r²SCAN gives a Ga atom (bonded to 5 O; 3.76 Å from the defect) at an O vacancy (charge +2; the missing O was bonded to 3 Ga; nearest metals Ga at 1.9 Å, Ga at 2.2 Å, Ga at 2.6 Å, In at 2.8 Å and Ga at 3.1 Å) in a-InGaO (In:Ga = 1:2) (remark: such values missed their lab check; a learned potential made the glass; includes a lasting rearrangement of the glass) a ⁷¹Ga quadrupole coupling C_Q (eQV_zz/h) of -16.3 MHz and an EFG asymmetry parameter η of 0.72.